DFT-PBEsol run on Ge (P63/mmc), hexagonal-diamond structure, in tension along [0001], other stresses relaxed finished: true tensile stress (at 1% tensile strain) = 1.48 GPa, true tensile stress (at 2.5% tensile strain) = 3.56 GPa, true tensile stress (at 5% tensile strain) = 6.68 GPa, true tensile stress (at 7.5% tensile strain) = 9.29 GPa, true tensile stress (at 10% tensile strain) = 11.4 GPa, true tensile stress (at 12.5% tensile strain) = 12.9 GPa
DFT (r2SCAN) run on Mo (Im-3m, No. 229), ordered alloy with Li substituting for 1 of 16 Mo atoms, neutral Mo15Li supercell, space group Pm-3m, uniaxial tension along [100], transverse stresses relaxed finished: true tensile stress (at 1% tensile strain) = 3.46 GPa, true tensile stress (at 2.5% tensile strain) = 8.24 GPa, true tensile stress (at 5% tensile strain) = 15.1 GPa, true tensile stress (at 7.5% tensile strain) = 20.4 GPa, true tensile stress (at 10% tensile strain) = 24.5 GPa, true tensile stress (at 12.5% tensile strain) = 26.9 GPa
DFT (r2SCAN) run on InP (F-43m), ordered alloy with B on 1 of 8 In sites, neutral In7BP8 cell of symmetry F-43m, in tension along [111], other stresses relaxed (remark: the structure may change to another form before the highest stress) finished: true tensile stress (at 20.3% tensile strain) = 10.8 GPa, true tensile stress (at 21.4% tensile strain) = 10.8 GPa, true tensile stress (at 22.8% tensile strain) = 10.8 GPa, true tensile stress (at 25.3% tensile strain) = 9.99 GPa